Simulation summary

copper(II) orthovanadate in P-1; HSE (remark: the magnetic order is undecided); net magnetization 0.0 μB/atom
Tb2SnTe in R-3m; HSE (remark: 4f moments left out); net magnetization 0.0 μB/atom
Fe6AlGe in P4/mmm; r²SCAN; net magnetization 1.4 μB/atom
GaZr4N3 in P63/mmc; GGA-PBEsol; net magnetization 0.0 μB/atom
Sr3MgIrO6 in R-3c; r²SCAN (remark: the magnetic order is undecided); net magnetization 0.1 μB/atom
ordered Mg3In0.125Al1.875N4 in P1; r2SCANh; net magnetization 0.0 μB/atom
Gd2(CN2)NI in Cmmm; r²SCAN; net magnetization 0.0 μB/atom
Pb7HfSn8Te16 in P1; r2SCANh; net magnetization 0.0 μB/atom
LaNi4In6 in I-42m; r²SCAN; net magnetization 0.0 μB/atom
MgMn5O8 in I-4m2; HSE (remark: the magnetic order is undecided); net magnetization 0.4 μB/atom
Cu16Cd8Sn7ReTe16S16 in Fmm2; r2SCAN+rVV10 (remark: the magnetic order is undecided); net magnetization 0.0 μB/atom
Zr5NiSb3 in P63/mcm; GGA-PBEsol; net magnetization 0.0 μB/atom